Calculated properties

GGA-PBEsol run on orthorhombic AgCNS, Se-for-Ag substitution, substitution level 1/8 (remark: doubtful: the result may have an error that comes from the set-up or the analysis) finished: largest atomic spin magnetic moment = 0.143 μ_B